Calculations on F6Rb2Sn [P-3m1] with DFT-PBE yield an average volume per atom of 18.2 Å³/atom.
With DFT-PBEsol, we obtain for Br12CdCs4Pb3 [Im-3m] (+2.4% isotropic strain within the (001) plane) an average volume per atom of 40.1 Å³/atom.